DFT results

DFT-PBE run on Gd2LuScO6 (P21/c) finished: largest atomic spin magnetic moment = 6.785 μ_B, mixing energy relative to GdScO3 and GdLuO3 in the Pnma structure = 5.572 meV atom⁻¹
DFT-r2SCAN run on Hf3CN2 (P2/m) finished: lattice parameter a = 5.579 Å, lattice parameter b = 3.220 Å, unit-cell edge length c = 7.885 Å, β (conventional cell) = 90.02 degrees
DFT-PBE run on ordered Hf0.5Ti0.5S2(010) slab (Pc), d_slab = 12.4 Å finished: computed band gap = 1.00 eV
DFT-PBEsol run on TiRuNiAl(110) slab (P4mm), d_slab = 4.3 Å finished: avg. NN distance rNN = 2.441 Å, film thickness measured between the outermost atomic centers = 2.393 Å, minimum distance between any two atoms = 2.439 Å
DFT-PBEsol run on BaScO2I (Cmcm), neutral I vacancy, 30-atom cell finished: average outward movement of the atoms coordinating the defect site = -0.020 Å, maximum displacement of a host atom from its unrelaxed position = 0.156 Å
DFT-r2SCAN run on TiNbC2 (P4/mmm), (110) surface, 8.8 Å film finished: surface formation energy = 1.55 J m-2
rSCAN run on Ba3Sr (Fm-3m), (110) surface, 10.3 Å film finished: computed band gap = 0.00 eV
SCAN run on alpha-Mg3Bi2(11-20) slab, d_slab = 9.4 Å finished: E_vac − E_CBM = 4.14 eV